- theta-Al2O3 (C2/m), vacancy of Al next to interstitial H, charge -1, spin 1/2, on the Al site with 4 O at a mean 1.77 Å, about Cs symmetry, nucleus: Al with 6 O at 1.87 to 1.97 Å, part of the defect, 3.56 Å from the atom with the most spin: r2SCAN on HSE06 geometries (remark: the isotropic part lacks core polarization) isotropic ²⁷Al hyperfine coupling a -1.26 MHz, axial ²⁷Al hyperfine coupling b (A∥ = a + 2b) 0.41 MHz